compound; system; functional; remark; onset of the O K-edge absorption (where the cross-section reaches 0.25 Mb) [eV]; centroid of the O K-edge absorption (over 528 to 548 eV) [eV]; peak energy of the O K-edge absorption (1st of 4 peaks) [eV]; peak energy of the O K-edge absorption (2nd of 4 peaks) [eV]; peak energy of the O K-edge absorption (3rd of 4 peaks) [eV]; peak energy of the O K-edge absorption (4th of 4 peaks) [eV]
a-InGaZnO4; "O atom (neighbours Ga at 1.93 Å (which has 5 O), Zn at 2.15 Å (4 O), In at 2.23 Å (6 O), In at 2.23 Å (4 O); 2.47 Å from the defect) at an O vacancy (charge +2; the missing O was bonded to 1 In, 1 Ga and 1 Zn; nearest metals Ga at 2.1 Å, Zn at 2.1 Å, In at 2.5 Å, Ga at 3.0 Å and Zn at 3.4 Å), 1 eV smearing, energy calibration from the experimental ZnO peak position"; LAK with a full core hole on r2SCAN geometries; "such values missed their lab check; a learned potential made the glass"; 531.72; 538.40; 533.2; 535.0; 540.2; 544.7